First-principles data

Calculations on ordered Cd0.75Hg0.25S (space group Cm, No. 8) with r2SCAN yield a calculated minimum vertical band gap of 1.123 eV.
With HSE06, we obtain for LiIO3 (space group P63) (+3% uniaxial strain along [0001]) a calculated minimum vertical band gap of 5.002 eV.
Calculations on PbGeSiO6 (space group P2, No. 3) (on the lattice of SnGeSiO6) with r2SCAN0 yield a calculated minimum vertical band gap of 4.132 eV.
Calculations on rock-salt CsCl (space group Fm-3m, No. 225) with HSE06@PBE yield a calculated minimum vertical band gap of 6.365 eV. Measurements on CsCl (CsCl type, Pm-3m) find a band gap of 8.3 eV (mostly low-temperature values).
Calculations on kesterite SnZnCu2S4 (-2% uniaxial strain along [001]) with GLLB-SC yield a calculated minimum vertical band gap of 1.105 eV.
With PBE, we obtain for Al3As2Sb (space group Imm2, No. 44) (+3.38% shear strain between [100] and [001]) a calculated minimum vertical band gap of 1.135 eV.
Calculations on ordered In0.6Ga0.4P0.6As0.4 (space group R3m, No. 160) (at 2 GPa) with B3LYP yield a calculated minimum vertical band gap of 1.250 eV.
Calculations on GeSi2O6 (space group C2, No. 5) (-2.4% uniaxial strain along [001]) with GW (G0W0 from PBE) yield a calculated minimum vertical band gap of 7.904 eV.
Calculations on SrSn3O4 (space group Cm) with vdW-DF-cx yield a calculated minimum vertical band gap of 1.007 eV.
With HSE06, we obtain for VK2AsO6 (space group Fm-3m, No. 225) (at 9 GPa) a calculated minimum vertical band gap of 1.865 eV.
Calculations on Sn5Ge3Si2 (space group Cm) with HSE06 yield a calculated minimum vertical band gap of 0.156 eV.
Calculations on SiSe2 (space group Ibam, No. 72) (-2.4% uniaxial strain along [001]) with PBE+D3 yield a calculated minimum vertical band gap of 1.909 eV.